First-principles data

r2SCAN run on ReRh₂Pt₂ in No. 139 finished: number of electrons in occupied 5d states per Re atom = 5.8, occupied Re 5d band center relative to the Fermi level = -3.62 eV, number of electrons in occupied 4d states per Rh atom = 8.2, occupied Rh 4d band center relative to the Fermi level = -3.22 eV, number of electrons in occupied 5d states per Pt atom = 8.9, occupied Pt 5d band center relative to the Fermi level = -3.35 eV
r2SCAN run on lanthanum tantalum oxynitride (LaTaON₂) in No. 26 finished: electron DOS effective mass = 0.63 m₀, NC (300 K) = 1.3e+19 cm⁻³, energy distance from the lowest conduction band to the next = 0.57 eV, effective mass of a hole (m*h) = 2.1 m₀, density-of-states mass md* for holes = 3.5 m₀, valence-band effective DOS at room temperature = 1.6e+20 cm⁻³